formula  space group  system  functional  ionization energy [eV]
Na3SbO4  P2/c  (10-1) surface  r2SCAN  5.38
LaBi₃S₆  P2₁/m  (101) facet  r2SCAN+rVV10  6.05
Y₄Zr₃O₁₂  P1̄  (111) facet  r2SCAN  6.34
yttrium oxytelluride  I4/mmm  (001) facet  r2SCAN  6.16